Simulation summary

We ran r2SCAN+rVV10 shifted to the HSE06 gap on trigonal MgS2O6F2 (P-3) and found that its threshold energy for direct absorption of 1 per micrometer is 9.15 eV, its calculated absorption edge offset above E_g is 0.79 eV, its threshold energy for direct absorption of 10 per micrometer is 10.25 eV, its direct-transition absorption coefficient α(589 nm) is 0.00 per μm and its η_max of an ideal 0.5 μm thick solar cell (direct transitions only) is 0.0 %.
When hexagonal Sc6Sn2As (P-62m) is calculated with r2SCAN, the unsigned on-site spin magnetic moment (Sc, w/ SOC) is 0.42 Bohr magnetons and the total m_s (with SOC) is 4.56 μB per formula unit.